We ran RPA@r2SCAN on Ta2CoRu5 [I4/mmm] and found that its mixing energy relative to TaCo3 and TaRu3 in the Pm-3m structure is 13.74 meV atom⁻¹.